Computed values

Compound	Case	Functional	Remark	Position of the 0/-1 charge transition level relative to the valence-band maximum of 4H-SiC [eV]
polar-face SiO2/4H-SiC structure with one C atom near the interface replaced by B	Si-coordinated site (CN = 4) in 4H-SiC, d = 1.3 Å from interface 1, (0001) Si face in contact with SiO2	HISS	one site in one model; the same calculation in HSE06 missed its lab check	0.91